First-principles data

- CaGaBSnO6 (R3, #146): r2SCAN meta-GGA conduction-band effective mass 0.46 m₀
- ordered In0.5Al0.5Se0.875S0.125 (Pm, #6): rev-vdW-DF2 (remark: doubtful: the result may have an error that comes from the set-up or the analysis) conduction-band effective mass 0.34 m₀
- CaCu3Si3GeO12 (R-3, #148): r2SCAN meta-GGA (remark: doubtful) conduction-band effective mass 5.99 m₀
- ordered SnS1.6Se0.4 (C2/m, #12): rVV10 (remark: doubtful) conduction-band effective mass 0.37 m₀
- YGaSe2 (R-3m): BEEF-vdW conduction-band effective mass 0.60 m₀
- Ga2SSeTe (Cm, #8): r²SCAN+D3(BJ)-ATM+SOC (remark: doubtful) conduction-band effective mass 0.22 m₀
- Na2Li2PbSb2 (R-3m, #166): HSE06 hybrid DFT conduction-band effective mass 0.21 m₀
- ordered Ba0.5Ca0.5Al2Se2Te2 (C222, #21): DFT-LDA conduction-band effective mass 0.37 m₀
- ordered AlP0.8Sb0.2 (I-4, #82): HSE06 hybrid DFT (remark: doubtful) conduction-band effective mass 0.31 m₀
- Ca2OCl2 (P-3m1): rVV10 conduction-band effective mass 0.85 m₀
- ordered Sc0.2In0.4Ga0.4N (Cm, #8): GGA-PBEsol conduction-band effective mass 0.19 m₀
- SrThBr6 (Pmma, #51), atomically thin sheet, 2L: r²SCAN+D3(BJ) conduction-band effective mass 8.39 m₀
- ordered CdGeP1.5As0.5 (C2, #5): WC conduction-band effective mass 0.05 m₀
- KNa2YBr5Cl (P1, #1): r2SCAN meta-GGA (remark: doubtful) conduction-band effective mass 4.62 m₀
- SiSe2 (P-4m2, #115), atomically thin sheet, number of layers: 1: LDA+SOC conduction-band effective mass 0.24 m₀
- RhTeCl (C2/m, #12): r²SCAN+rVV10 (remark: doubtful) conduction-band effective mass 0.47 m₀
- Y7ScO12 (Pm, #6): mBEEF conduction-band effective mass 0.84 m₀
- Al2Se3 (Cm, #8): r2SCAN meta-GGA conduction-band effective mass 0.37 m₀
- ordered CsRb0.5KLi0.5Bi (R3m, #160): GGA-PBEsol conduction-band effective mass 0.10 m₀
- ordered Sn0.375Ge0.625Se (Cm, #8): r²SCAN+rVV10 (remark: doubtful) conduction-band effective mass 0.23 m₀
- CsCdBiBr6 (P312, #149): r²SCAN+D3(BJ)-ATM+SOC conduction-band effective mass 1.90 m₀
- Cu2ZnBr4 (I-42m, #121): r2SCAN meta-GGA conduction-band effective mass 0.27 m₀
- CaMgNi3O8 (Cm, #8): r2SCAN meta-GGA conduction-band effective mass 1.80 m₀
- LuBiO3 (Pnma, #62): GGA-PBEsol conduction-band effective mass 0.69 m₀